crystal; space group; functional; centre wavenumber of the strongest Raman band [cm-1]; percentage of the total Raman spectral area in the strongest line; Raman scattering efficiency S of the strongest mode [×10⁻⁹ per cm per sr]; Raman scattering efficiency integrated over the whole spectrum [×10⁻⁹ per cm per sr]; average ion-clamped dielectric constant
ordered AlAs0.5P0.5; I-42d, tetragonal; DFT (r2SCAN); 350; 42; 290; 680; 7.77
tetragonal zircon bismuth orthovanadate; I4_1/amd, tetragonal; DFT (r2SCAN); 877; 35; 1100; 3200; 5.33